Calculated properties

Compound; System; Theory; Wiberg bond order between the central V and the leaving O; IAO partial charge of the central V [e]; IAO-derived partial atomic charge on the O being displaced [e]
intermediate no. 3 in the aqueous reaction of the HF2⁻ anion that cleaves the V-O bond of VO(OH)2-OVO(OH)2, a V2O5 cluster model; "3 further explicit waters, etchant at 1 mol/L, a path on which the metal first binds the new group; at this point: with the bond whole and a new group other than water on the metal"; ωB97M-V/SMD//B3LYP-D4; 0.22; 1.51; -0.76